| Compound | Symmetry | Case | Method | Calculated min. direct gap [eV] | lab value |
|---|---|---|---|---|---|
| NaScAs2O7 | #5 | ε_biax = -1% in the (001) plane | r²SCAN | 4.567 | - |
| LiTaO3 | R-3c | +4.5% shear strain between [0001] and [1-100] | HSE12s | 4.990 | unstrained LiTaO3 (R3c): smallest direct gap = 4.9 eV (298 K) |